When Fe2CoAl (P4/mmm) is calculated with r²SCAN, the magnetization M is 1.62 Bohr magnetons per atom. We ran PBE on NbMoO5 (Amm2) (-0.5% uniaxial strain along [001]) and found that its magnetization M is 0.06 Bohr magnetons per atom. We ran PBE on NaSmS2 (P4/mmm) (-0.8% biaxial strain in the (001) plane) and found that its magnetization M is 1.25 Bohr magnetons per atom. When Fe (I4/mmm) is calculated with LDA, the magnetization M is 0.00 Bohr magnetons per atom. Experiment gives Fe (bct, I4/mmm) a saturation moment per atom of 2.2 μB (40 K, 0.8 nm film on MgO(001), Au capped, polarised neutron reflection).